{"formula": "monoclinic PtTaS4", "sg": "P2/m, No. 10", "case": "at a pressure of 0.5 GPa", "xc": "PBE+D3(BJ)", "V/N [Å3/atom]": 18.8}